Computed values

formula & symmetry & theory & atomic volume [A^3/atom] \\
\hline
Bi1 P1 S1 Te2 & P2/m & r2SCAN+D3(BJ) & 28 \\